Formula & System & Method & Remark & Result \\
\hline
amorphous In-Zn-O with In:Zn = 1:2 & Zn atom (bonded to 4 O; 2.97 Å from the defect) at interstitial H (charge +1; as a hydroxyl; nearest metals Zn at 2.5 Å, Zn at 2.6 Å, Zn at 2.6 Å, Zn at 2.7 Å and Zn at 2.9 Å) & r²SCAN & such values missed their lab check; a learned potential made the glass & ⁶⁷Zn NQCC (C_Q) 16.7 MHz; EFG asymmetry parameter η 0.26 \\
non-crystalline In–Ga–Zn oxide with [In]:[Ga]:[Zn] = 2:1:2 & Zn atom (bonded to 4 O; to 5 O without the defect; 2.40 Å from the defect) at an O vacancy (charge +2; the missing O was bonded to 1 In and 3 Zn; nearest metals Zn at 1.9 Å, Zn at 2.4 Å, Zn at 2.4 Å, In at 2.6 Å and Zn at 3.1 Å) & r²SCAN & such values missed their lab check; a learned potential made the glass & ⁶⁷Zn NQCC (C_Q) -18.6 MHz; EFG asymmetry parameter η 0.83 \\
non-crystalline In–Ga–Zn oxide with [In]:[Ga]:[Zn] = 1:3:2 & Zn atom (bonded to 5 O; 3.40 Å from the defect) at interstitial H (charge -1; as H on metal; nearest metals Ga at 1.8 Å, In at 2.1 Å, Ga at 2.5 Å, Zn at 2.6 Å and Ga at 2.6 Å) & r²SCAN & such values missed their lab check; a learned potential made the glass; usually not the lowest form at this charge & ⁶⁷Zn NQCC (C_Q) 24.1 MHz; EFG asymmetry parameter η 0.28 \\
amorphous Ga-Zn-O with Ga:Zn = 1:5 & Zn atom (bonded to 4 O at 1.92 to 2.12 Å), undefected host, quenched structure no. 6 & r²SCAN & such values missed their lab check; a learned potential made the glass & ⁶⁷Zn NQCC (C_Q) 26.6 MHz; EFG asymmetry parameter η 0.10 \\
amorphous In-Zn oxide (In:Zn = 1:5) & Zn atom (bonded to 3 O; to 4 O without the defect; 2.37 Å from the defect) at an O vacancy (charge 0; the missing O was bonded to 1 In and 3 Zn; nearest metals Zn at 1.5 Å, Zn at 2.0 Å, Zn at 2.4 Å, In at 2.5 Å and Zn at 3.1 Å) & HSE06 on r2SCAN geometries & such values missed their lab check; a learned potential made the glass & ⁶⁷Zn NQCC (C_Q) 39.1 MHz \\
amorphous In-Zn-O with In:Zn = 2:1 & Zn atom (bonded to 4 O at 1.93 to 2.09 Å), undefected host, quenched structure no. 8 & HSE06 on r2SCAN geometries & such values missed their lab check; a learned potential made the glass & ⁶⁷Zn NQCC (C_Q) 35.9 MHz \\
amorphous In-Zn-O with In:Zn = 1:3 & Zn atom (bonded to 4 O; 2.87 Å from the defect) at interstitial H (charge +1; as a hydroxyl; nearest metals Zn at 2.2 Å, Zn at 2.5 Å, In at 2.7 Å, In at 2.8 Å and Zn at 2.8 Å) & r²SCAN & such values missed their lab check; a learned potential made the glass & ⁶⁷Zn NQCC (C_Q) -18.1 MHz; EFG asymmetry parameter η 0.66 \\
non-crystalline In–Ga–Zn oxide with [In]:[Ga]:[Zn] = 2:3:1 & Zn atom (bonded to 4 O; 3.20 Å from the defect) at interstitial H (charge +1; as a hydroxyl; nearest metals Ga at 2.6 Å, In at 2.7 Å, In at 2.7 Å, Zn at 3.2 Å and Ga at 3.2 Å) & HSE06 on r2SCAN geometries & such values missed their lab check; a learned potential made the glass; includes a lasting rearrangement of the glass; the sign means little, as η is near 1 & ⁶⁷Zn NQCC (C_Q) -29.2 MHz \\
amorphous Ga-Zn-O with Ga:Zn = 1:2 & Zn atom (bonded to 4 O; 3.32 Å from the defect) at an O vacancy (charge +2; the missing O was bonded to 1 Ga and 3 Zn; nearest metals Ga at 2.1 Å, Zn at 2.4 Å, Zn at 2.4 Å, Zn at 2.6 Å and Zn at 3.3 Å) & LAK on r2SCAN geometries & such values missed their lab check; a learned potential made the glass; includes a lasting rearrangement of the glass & ⁶⁷Zn NQCC (C_Q) -22.4 MHz \\
non-crystalline In–Ga–Zn oxide with [In]:[Ga]:[Zn] = 2:1:3 & Zn atom (bonded to 4 O; 2.48 Å from the defect) at interstitial H (charge -1; as H on metal; nearest metals Zn at 1.6 Å, Zn at 1.7 Å, Ga at 2.5 Å, Zn at 2.5 Å and Ga at 3.0 Å) & LAK on r2SCAN geometries & such values missed their lab check; a learned potential made the glass; usually not the lowest form at this charge & ⁶⁷Zn NQCC (C_Q) 27.5 MHz \\
amorphous Ga-Zn-O with Ga:Zn = 2:1 & Zn atom (bonded to 4 O; 3.13 Å from the defect) at interstitial H (charge +1; as a hydroxyl; nearest metals Ga at 2.4 Å, Ga at 2.4 Å, Ga at 2.6 Å, Ga at 2.9 Å and Ga at 2.9 Å) & r²SCAN & such values missed their lab check; a learned potential made the glass; includes a lasting rearrangement of the glass & ⁶⁷Zn NQCC (C_Q) -35.8 MHz; EFG asymmetry parameter η 0.89 \\
amorphous Ga-Zn oxide (Ga:Zn = 1:1) & Zn atom (neighbours O at 1.87, 1.89 and 2.02 Å; nearest metal Zn at 2.65 Å; 2.58 Å from the defect) at interstitial H (charge +1; as a hydroxyl; nearest metals Zn at 2.2 Å, Ga at 2.3 Å, Zn at 2.4 Å, Zn at 2.6 Å and Ga at 2.6 Å) & HSE06 on r2SCAN geometries & such values missed their lab check; a learned potential made the glass & ⁶⁷Zn NQCC (C_Q) 47.4 MHz; EFG asymmetry parameter η 0.80 \\
non-crystalline In–Ga–Zn oxide with [In]:[Ga]:[Zn] = 1:1:2 & Zn atom (bonded to 4 O; 3.53 Å from the defect) at an O vacancy holding one H (charge -1; as H on metal; the missing O was bonded to 1 In, 1 Ga and 2 Zn; nearest metals In at 2.0 Å, Zn at 2.0 Å, Zn at 2.1 Å, Ga at 2.2 Å and Zn at 3.4 Å) & r²SCAN & such values missed their lab check; a learned potential made the glass; metals trap two of the electrons, and in HSE06 such forms are almost never as stable as charge +1; the sign means little, as η is near 1 & ⁶⁷Zn NQCC (C_Q) 12.1 MHz; EFG asymmetry parameter η 0.99 \\
non-crystalline In–Ga–Zn oxide with [In]:[Ga]:[Zn] = 1:3:6 & Zn atom (bonded to 4 O; 2.89 Å from the defect) at an O vacancy (charge +2; the missing O was bonded to 1 In, 1 Ga and 2 Zn; nearest metals Ga at 2.2 Å, Zn at 2.2 Å, Zn at 2.3 Å, In at 2.5 Å and Zn at 2.9 Å) & LAK on r2SCAN geometries & such values missed their lab check; a learned potential made the glass & ⁶⁷Zn NQCC (C_Q) -22.7 MHz \\
amorphous InGaZnO4 & Zn atom (bonded to 4 O; 2.63 Å from the defect) at an O vacancy holding one H (charge -1; as H on metal; the missing O was bonded to 1 In and 2 Ga; nearest metals Ga at 1.7 Å, Ga at 1.8 Å, In at 2.4 Å, Zn at 2.8 Å and Zn at 3.2 Å) & LAK on r2SCAN geometries & such values missed their lab check; a learned potential made the glass; metals trap two of the electrons, and in HSE06 such forms are almost never as stable as charge +1; the sign means little, as η is near 1 & ⁶⁷Zn NQCC (C_Q) -28.2 MHz \\
non-crystalline In–Ga–Zn oxide with [In]:[Ga]:[Zn] = 10:1:1 & Zn atom (bonded to 4 O and 1 H; to 4 O without the defect; 1.97 Å from the defect) at an O vacancy holding one H (charge +1; as H on metal; the missing O was bonded to 1 In, 1 Ga and 1 Zn; nearest metals Ga at 1.8 Å, Zn at 2.0 Å, In at 2.2 Å, In at 3.3 Å and In at 3.7 Å) & LAK on r2SCAN geometries & such values missed their lab check; a learned potential made the glass; the structure isn't a minimum in HSE06 & ⁶⁷Zn NQCC (C_Q) 29.6 MHz \\